| formula | symmetry | theory | shear modulus [GPa] | Young's modulus [GPa] | expt. |
|---|---|---|---|---|---|
| YSeF | No. 11 | r²SCAN+rVV10 | 30 | 80 | - |
| CdAlSbS | R3m | r²SCAN | 25 | 65 | - |
| Cr3B4 | No. 71 | GGA-PBEsol | 223 | 543 | - |
| Ga2Ca2O5 | No. 46 | r²SCAN | 68.8 | 178 | - |
| rock salt ZrC | - | r²SCAN | 172 | 413 | shear modulus = 178 GPa (B1, 300 K), Young's modulus = 400 GPa (B1) |
| Mn4ZrYGe4 | No. 123 | r²SCAN | 49 | 125 | - |
| TiAg2Cs2S4 | No. 132 | r²SCAN | 14 | 35 | - |
| TiBiH | P4/nmm | r²SCAN+D4 | 16 | 43 | - |